DFT results

HfZrGe₂O₈ (C2/m) was studied in DFT-PBE, where its mean electron mass equals 0.34 electron masses.
Within DFT-r2SCAN, Sc2TaNbO8 (P2) is found to have a mean electron mass of 2.03 electron masses.
Within DFT-PBE, PbCdF₄ (P4/mmm) (uniaxial strain ∥ [110]: +3%, transverse dimensions constant) is found to have a mean electron mass of 0.51 electron masses.
WMo3S6Se2 (Pm) was studied in DFT-r2SCAN (remark: doubtful), where its mean electron mass equals 0.66 electron masses.